Calculated properties

* OH-terminated m-ZrO₂(1̄11) (4.5 bridging OH nm⁻²), surface Zr atom (bonded to 6 O, and to Cl of the adsorbate; 1.5 Å below the adsorbate-free surface's top heavy atom) beside reacted SiH2Cl2 (split into SiH2 (on O) and 2 × Cl (on Zr)), 0.75 nm⁻² coverage: r2SCAN ΔSCF on r2SCAN+rVV10 geometries (remark: its lab check passed, but had no case like this; other products may be lower; less sure for a transition metal in a compound) core-level Zr 3d5/2 binding-energy shift (relative to the substrate's own line) -0.21 eV, initial-state part of the Zr 3d5/2 shift (relative to the substrate's own line) -0.27 eV, final-state (screening) part of the Zr 3d5/2 shift (relative to the substrate's own line) 0.06 eV
* hydroxylated α-quartz SiO₂(0001) (9.7 geminal OH/nm²), Zr atom (bonded to 4 Cl, and to 2 O of the surface) of intact adsorbed ZrCl4, 0.70 nm⁻² coverage: r2SCAN ΔSCF on r2SCAN+rVV10 geometries (remark: not checked against measurements; less sure for a transition metal in a compound) core-level Zr 3d5/2 binding-energy shift (relative to Zr bonded to 4 Cl in gaseous ZrCl4) -1.27 eV, initial-state part of the Zr 3d5/2 shift (relative to Zr bonded to 4 Cl in gaseous ZrCl4) -0.51 eV, final-state (screening) part of the Zr 3d5/2 shift (relative to Zr bonded to 4 Cl in gaseous ZrCl4) -0.76 eV